Simulation summary

According to vdW-DF3-opt2, monoclinic AlBa<sub>2</sub> in C2/m has a total magnetic moment per atom of 0.00 Bohr magnetons per atom.